Calculated properties

The (210) surface of orthorhombic MnP [Pnma] was studied in r²SCAN, where its surface energy equals 1.30 J/m2.